Calculated properties

Within rev-vdW-DF2, AgAuBr₄ (P2₁/c) is found to have a density of 6.23 g/cm³ and an energy above competing phases of 50 meV/atom.
Within PBEsol, Ta₂Ni₉Zn (P3̄m1) is found to have an energy of formation of -0.32 eV/atom.
ScTi (P6̄m2) was studied in PBE, where its density equals 3.75 g/cm³, its energy above competing phases equals 98 meV/atom, its cohesive energy equals 4.60 eV/atom and its states at Fermi level equals 1.59 per eV per atom.
Within r2SCAN, ZrTaO₃F₃ (R3) (no spin) is found to have a volume of 16.1 Å³/atom.
Within r²SCAN+rVV10, Na₄ZnAs₂ (R3̄m) is found to have a density of 2.77 g/cm³, an energy above competing phases of 14 meV/atom and a cohesive energy of 2.29 eV/atom.
Rb2CO3 (P63/mcm) was studied in PBE, where its calculated least direct gap equals 3.67 eV.
LiCo₄GaSe₆ (P6₃) was studied in r2SCAN, where its largest atomic moment equals 2.32 μB, its magnetisation equals 0.00 T and its lead of parallel spins over the best other order equals -127 meV per magnetic atom.
ThNi9Si4 (Ima2) was studied in r2SCAN, where its net moment equals 0.00 μB/atom.
Within PBEsol+DMFT at 600 K, paramagnetic, Cr₂RhIr (P6₃/mmc) (kelvin: 600) is found to have a paramagnet's gap by DMFT of 0.0 eV.
CaMnO₂ (R3̄m) was studied in r²SCAN+U, where its calculated least direct gap equals 3.38 eV.
Pt₂CrO₆ (Pmn2₁) was studied in r²SCAN+U, where its largest atomic moment equals 1.95 μB, its magnetisation equals 0.24 T, its size of the spin polarisation at Fermi level equals 93 % and its lead of parallel spins over the best other order equals 91 meV per magnetic atom.
LiNiAsO₄ (Imma) was studied in r2SCAN, where its volume equals 9.6 Å³/atom.
TlCrS₂ (R3m) was studied in HSE06, where its band gap by HSE06 equals 0.36 eV.
LiCoO₂ (P1̄) was studied in r2SCAN, where its net moment equals 0.00 μB/atom.
Within r2SCAN, La₂VReO₆ (P2₁/c) is found to have an energy of formation of -2.88 eV/atom.
Within PBE, orthorhombic Ti₃Sn (no spin) is found to have a density of 6.02 g/cm³, a cohesive energy of 5.05 eV/atom and a states at Fermi level of 0.81 per eV per atom. Measurements on Ti3Sn (P63/mmc) find a density of 6 g/cm³.
AcSCl (Pnma) was studied in HSE06, where its calculated band gap equals 4.16 eV.
Within r2SCAN, Li₂ZnO₂ (Pc) is found to have a volume of 9.3 Å³/atom.
Sc5ZnGa2 (R-3m) was studied in r2SCAN, where its largest atomic moment equals 0.60 μB, its magnetisation equals 0.19 T, its size of the spin polarisation at Fermi level equals 40 % and its lead of parallel spins over the best other order equals 7.4 meV per magnetic atom.
Y2AuIn (Fm-3m) was studied in r2SCAN, where its net moment equals 0.00 μB/atom.
ordered ReO3-type FeZrF₆ was studied in PBE, where its energy of formation equals -3.06 eV/atom.
Within r2SCAN, KNaCaSn (P4/nmm) is found to have a net moment of 0.00 μB/atom.
Cs₂Tc(PO₄)₂ (P3̄) was studied in r2SCAN, where its density equals 4.10 g/cm³, its energy above competing phases equals 7 meV/atom and its cohesive energy equals 5.12 eV/atom.
Mn₂Se₂O₇ (C2) was studied in HSE06, where its calculated band gap equals 3.06 eV.
Within r2SCAN, Hf₃Ta₂N₃ (I4/mmm) is found to have an energy of formation of -1.42 eV/atom.
Within PBE, ZrNb₃O₆ (R3̄) is found to have an energy of formation of -2.63 eV/atom.
Within r²SCAN+rVV10, K₄PtSe₅ (Pmm2) (no spin) is found to have a density of 4.52 g/cm³ and a cohesive energy of 3.31 eV/atom.
Within r2SCAN, LaAuSi (Pmmm) is found to have a volume of 23.3 Å³/atom.
TiNiAl2 (Cmcm) was studied in r2SCAN, where its shear modulus equals 75 GPa and its Young's modulus equals 191 GPa.
Within HSE06, KHAs₂O₆ (C2) is found to have a calculated band gap of 4.73 eV.
Y4BiO4Cl (C2/m) was studied in HSE06, where its calculated band gap equals 0.28 eV.
K₂CuMnF₆ (P4/mbm) was studied in r²SCAN+U, where its density equals 3.69 g/cm³ and its energy above competing phases equals -6 meV/atom.